First-principles data

Within hybrid DFT (HSE06), LaYAs2O8 (I-4) is found to have a calculated minimum direct band gap of 6.12 eV and a bandgap calculated with spin–orbit coupling (SOC) of 6.11 eV.